Calculated properties

Rh$_2$HfGe(213) surface (I4/mmm, tetragonal) by r²SCAN -> E$_{surf}$ 1.8 J/m²